Computed values

Within PET-OMat-S (machine-learned potential), a neutral Nb-on-Li antisite in ilmenite-type LiNbO3 (space group R-3) (40-atom cell, from the pure elements) is found to have an E_f of 2.40 eV.
Within PET-OMat-S+D3(BJ) (machine-learned potential), a neutral vacant aluminum site (next to 1 Al and 3 Te) in ordered AlTe₀.₅Se₀.₅ (space group R3m, #160) (52-atom cell, chemical potentials of the pure elements) is found to have an E_f of 1.45 eV.
A neutral O interstitial in LiH2OBr (space group Cmcm) (40-atom cell, from the pure elements) was studied in WC (remark: doubtful: it includes the strain energy of another functional's geometry), where its E_f equals 0.79 eV.
A neutral vacant oxygen site (next to 3 In and 1 Mg) in AlInMgO₄ (space group R3m, #160) (28-atom cell, chemical potentials of the pure elements) was studied in SevenNet-0 (machine-learned potential), where its E_f equals 5.13 eV.
A neutral Al-on-Ru antisite in B2 RuAl (space group Pm-3m) (32-atom cell, Ru-rich) was studied in r2SCAN meta-GGA, where its E_f equals 1.50 eV.
Within r2SCAN+D3(BJ), neutral interstitial lithium in β-MgCl₂ (biaxially strained by +1% in the (0001) plane, supercell of 27 atoms, magnesium-rich) is found to have an E_f of 1.83 eV.
A neutral vacant gallium site in GaTh₂ (space group I4/mcm, #140) (Th-rich case, periodic cell with 24 atoms) was studied in PET-MAD-S 1.6 (machine-learned potential), where its E_f equals 0.58 eV.
Within r2SCAN meta-GGA, a neutral vacant germanium site in GeSb₂STe₃ (space group R3m, #160) (28-atom cell, chemical potentials of the pure elements) (remark: doubtful: it includes the strain energy of another functional's geometry) is found to have an E_f of 0.95 eV.